Computed values

clean Al(111), reaction Si2H6 → SiH3* + SiH3* (dissociative adsorption), periodic surface cell, 1.10 nm² | rev-vdW-DF2//r2SCAN+rVV10 (remark: not checked against measurements; other bonds change too) | reaction energy (from the separated reactants to the product) -0.18 eV